First-principles data

1. In9Pt4Sc11 (Cmmm, no. 65): r2SCAN saturation magnetic polarisation J_s 0.016 T, Fermi-level spin polarization 1 %